DFT results

| compound | symmetry | theory | mean Bader atomic volume of barium [Å³] | mean Bader atomic volume of zinc [Å³] | mean Bader atomic volume of tin [Å³] |
|---|---|---|---|---|---|
| Ba3Zn4Sn2 | C2/m, monoclinic | r2SCAN meta-GGA | 30.1 | 26.5 | 40.2 |